TeO$_2$ in the amorphous state, reaction Te-O + NH3 → Te-NH2 + H-O of one molecule with one Te-O bond, transition state for attack on a representative 1.99 Å Te–O bond, attacked Te coordinated by 4 O, leaving O by 2 Te at 123° to that bond; r²SCAN+rVV10 (remark: a learned potential made the glass; the attacked bond doesn't fully break); QTAIM charge of the attacked Te center 2.24 e; Bader charge on the leaving O atom -1.23 e; net Bader charge on the reacting molecule's N -1.36 e; Bader charge on the transferred H atom 0.56 e